DFT results

DFT-r2SCAN gives Ru substituting for Ta in amorphous Ta50N32O18 (mean across local environments, one per site) (remark: not checked against measurements; a learned potential made the glass; some hops differ from the host atom's; sites were chosen for an easy hop of the host's atom) a binding energy to a neighbouring Ta vacancy (positive if they attract) of -0.32 eV.
RPBE on r2SCAN geometries predicts that Si substituting for Ta in amorphous Ta4N (mean across local environments, one per site) (remark: not checked against measurements; a learned potential made the glass; sites were chosen for an easy hop of the host's atom) has a binding energy to a neighbouring Ta vacancy (positive if they attract) of -0.05 eV, a barrier to hop into a neighbouring Ta vacancy of 0.79 eV and an activation energy of the vacancy hop relative to Ta's own (barrier difference less binding) of 0.18 eV.
DFT-r2SCAN gives Al substituting for Ta in amorphous Ni50Ta50 (mean across local environments, one per site) (remark: not checked against measurements; a learned potential made the glass; only 2 sites gave a value; sites were chosen for an easy hop of the host's atom) a binding energy to a neighbouring Ta vacancy (positive if they attract) of -0.03 eV and a barrier to hop into a neighbouring Ta vacancy of 0.35 eV.
PBEsol on r2SCAN geometries predicts that Hf substituting for Ta in amorphous Ru50Ta50 (mean across local environments, one per site) (remark: not checked against measurements; a learned potential made the glass; only 2 sites gave a value; sites were chosen for an easy hop of the host's atom) has a binding energy to a neighbouring Ta vacancy (positive if they attract) of 0.23 eV and a barrier to hop into a neighbouring Ta vacancy of 0.52 eV.
RPBE on r2SCAN geometries gives Ir on Ta's site in amorphous Ru50Ta50 (mean over sites) (remark: not checked against measurements; a learned potential made the glass; only 1 site gave a value; sites were chosen for an easy hop of the host's atom) a binding energy to a neighbouring Ta vacancy (positive if they attract) of 0.02 eV.
RPBE on r2SCAN geometries gives Ga on Ta's site in amorphous Ta36Si14N50 (mean over sites) (remark: not checked against measurements; a learned potential made the glass; only 1 site gave a value; sites were chosen for an easy hop of the host's atom) a binding energy to a neighbouring Ta vacancy (positive if they attract) of -0.19 eV, a barrier to hop into a neighbouring Ta vacancy of 0.46 eV and an activation energy of the vacancy hop relative to Ta's own (barrier difference less binding) of -0.36 eV.
RPBE on r2SCAN geometries gives B substituting for Ta in amorphous Ta2N (mean across local environments, one per site) (remark: not checked against measurements; a learned potential made the glass; some hops don't start from their lowest state; some hops differ from the host atom's; only 2 sites gave a value; sites were chosen for an easy hop of the host's atom) a binding energy to a neighbouring Ta vacancy (positive if they attract) of 0.01 eV and an activation energy of the vacancy hop relative to Ta's own (barrier difference less binding) of -0.55 eV.
RPBE on r2SCAN geometries predicts that Nb substituting for Ta in amorphous Ta36Si14N50 (mean across local environments, one per site) (remark: not checked against measurements; a learned potential made the glass; only 1 site gave a value; sites were chosen for an easy hop of the host's atom) has a binding energy to a neighbouring Ta vacancy (positive if they attract) of -0.15 eV, a barrier to hop into a neighbouring Ta vacancy of 0.71 eV and an activation energy of the vacancy hop relative to Ta's own (barrier difference less binding) of -0.16 eV.
RPBE on r2SCAN geometries gives Rh on Ta's site in amorphous Ta40W35Si25 (mean over sites) (remark: not checked against measurements; a learned potential made the glass; only 2 sites gave a value; sites were chosen for an easy hop of the host's atom) a binding energy to a neighbouring Ta vacancy (positive if they attract) of 0.01 eV, a barrier to hop into a neighbouring Ta vacancy of 0.80 eV and an activation energy of the vacancy hop relative to Ta's own (barrier difference less binding) of -0.04 eV.
RPBE on r2SCAN geometries predicts that Rh substituting for Ta in amorphous Ru37Ta37N26 (mean across local environments, one per site) (remark: not checked against measurements; a learned potential made the glass; only 2 sites gave a value; sites were chosen for an easy hop of the host's atom) has a binding energy to a neighbouring Ta vacancy (positive if they attract) of -0.45 eV, a barrier to hop into a neighbouring Ta vacancy of 0.76 eV and an activation energy of the vacancy hop relative to Ta's own (barrier difference less binding) of -0.29 eV.
RPBE on r2SCAN geometries predicts that Y substituting for Ta in amorphous Ru50Ta50 (mean across local environments, one per site) (remark: not checked against measurements; a learned potential made the glass; only 1 site gave a value; sites were chosen for an easy hop of the host's atom) has a binding energy to a neighbouring Ta vacancy (positive if they attract) of 0.43 eV and a barrier to hop into a neighbouring Ta vacancy of 0.44 eV.
DFT-r2SCAN gives Ag substituting for Ta in amorphous Ta4N (mean across local environments, one per site) (remark: not checked against measurements; a learned potential made the glass; sites were chosen for an easy hop of the host's atom) a binding energy to a neighbouring Ta vacancy (positive if they attract) of 0.17 eV.